DFT results

HSE06 run on BN in F-43m, Au on the B site (Au(B)) finished: distance from the Au atom to its nearest neighbour, N (charge +1) = 1.92 Å, displacement of the Au atom from the lattice site (charge +1) = 0.01 Å, distance from the Au atom to its nearest neighbour, N (charge 0) = 1.92 Å, displacement of the Au atom from the lattice site (charge 0) = 0.09 Å, distance from the Au atom to its nearest neighbour, N (charge -1) = 1.94 Å, displacement of the Au atom from the lattice site (charge -1) = 0.04 Å